DFT results

Calculations on the (11-20) surface of In2CO [R3m] (3.7 Å film) with WC yield a theoretical bandgap of 0.5 eV.
With PBE+D3(BJ), we obtain for MoTaS$_{2}$Se$_{2}$ [#156] an a of 3.291 angstrom and a c-axis length of 12.36 angstrom.
Calculations on a free-standing 2D crystal of ZrSeS with GFN1-xTB (tight binding) yield a theoretical bandgap of 0.7 eV.
Calculations on a (111) slab of Rh [#225] (10.9 Å thick layer) with GGA-PBE yield a surface energy of 2.0 J/m^2.